Crystal & Symmetry & Functional & Result \\
\hline
Au3Sn5Sb & P2/m, No. 10 & DFT (r2SCAN) & density of states at the Fermi level with spin-orbit coupling 0.31 per eV per atom \\
MgIn2CrF6 & I4/mmm, No. 139 & r²SCAN+U & electron effective mass 0.50 mₑ \\
C2H20CuLi2N6O22P6 & P-1, No. 2 & r²SCAN+rVV10 & E_hull 39 meV/atom; energy of cohesion 4.48 eV atom⁻¹; mass per unit volume 2.16 g cm⁻³ \\
YSn2Te4 & Cmcm, No. 63 & r²SCAN+rVV10 & lightness (L*) 75; a* (CIELAB colour) 4; b* value 0.00; C* 4 \\
Sc2NbRh5B2 & P4/mbm, No. 127 & DFT (r2SCAN) & average Bader volume of Sc 9.9 Å3; average Bader volume of Nb 13.1 Å3; average Bader volume of Rh 17.6 Å3; average Bader volume of B 8.1 Å3 \\
Pb2WO5 & C2/m, No. 12 & DFT (r2SCAN) & electron effective mass 0.93 mₑ \\
Ba3Fe2ScO8 & P2/c & r²SCAN+U & average Bader volume of Ba 23.6 Å3; average Bader volume of Fe 9.4 Å3; average Bader volume of Sc 8.3 Å3; average Bader volume of O 15.2 Å3 \\
Mg2Rh3Ga & P4/mmm, No. 123 & DFT (r2SCAN) & calculated VBM–CBM gap 0.00 eV \\